Computed values

Ag6InSb (P4/mmm), point defect Au_Ag (next to 8 Ag, 2 In and 2 Sb), substituted fraction x = 1/24 by r²SCAN+D3(BJ)-ATM -> substitution energy -0.16 eV
W2Se3Te (P2/m) by HSE06+D3(BJ) -> electron effective mass 0.46 m_e
CrCo2 (Cmcm) by OFR2 -> density of states within about 0.2 eV of the Fermi level 1.129 states/eV per atom
Sr3BiO6 (R-3), point defect V_Sr^0, 40-site supercell, all Δμ = 0 relative to the elemental phases by LDA (remark: doubtful: it includes the strain energy of another functional's geometry) -> formation energy 10.54 eV
ScAu4Zn3 (P4/mmm), point defect Sc_Au^0, 32-site supercell, all Δμ = 0 relative to the elemental phases by HSE06 (remark: doubtful: it includes the strain energy of another functional's geometry) -> formation energy 0.12 eV
Ca3Ni2Sn4 (C2/m), point defect Al_Sn (9-fold site), substituted fraction x = 1/16 by r2SCAN -> substitution energy 0.30 eV
Zr4NbZn3 (P4/mmm), point defect Ta_Nb, substituted fraction x = 1/4 by MACE-MPA-0 (machine-learned potential) -> substitution energy 0.13 eV
CsBH4 (F-43m) by PBEsol -> formation energy -0.41 eV/atom [observed: CsBH4 (Fm-3m): formation enthalpy -264 kJ/mol (298 K)]
(010)-oriented Pd5Au4Ag2 surface (P-1), 4.8-Å-thick slab by HSEsol (remark: doubtful) -> density of states within about 0.2 eV of the Fermi level 0.390 states/eV per atom
Ga2ScIn3N6 (P1) by r2SCAN -> electron effective mass 0.16 m_e
SrCuIn3 (I4mm), point defect La_Sr, substituted fraction x = 1/5 by HSE06 -> density of states within about 0.4 eV of the Fermi level 0.339 states/eV per atom
CaNiPt3O8 (R-3m), neutral O vacancy (next to 1 Ni and 2 Pt), 26-atom cell by HSE06 -> calculated widest gap near the Fermi level 2.007 eV, calculated gap between filled and empty levels 2.007 eV, net spin moment of the cell 4 μB, largest spin moment on one atom 1.763 μB
V3Mo2Pd (P4/mmm), point defect Mo_V^0 (next to 4 Mo, 4 Pd and 6 V), 24-site supercell, all Δμ = 0 relative to the elemental phases by PBEsol -> formation energy 0.50 eV
TlTaSe3 (Pnma), (010) surface, 5.4 Å film by HSE12 -> electron affinity 4.54 eV
CaCo2P2 (P4/nmm) by HISS -> calculated band gap 0.00 eV
Au7Ag5 (C2/m), point defect Pb_Ag (next to 5 Ag and 7 Au), substituted fraction x = 1/15 by vdW-DF2 -> density of states within about 0.4 eV of the Fermi level 0.274 states/eV per atom